Within r2SCAN disordered spins, ScMn6Ge6 (P6/mmm) (transition: Néel) is found to have a molecular-field Néel point from a spin-disorder calculation of 1166 K.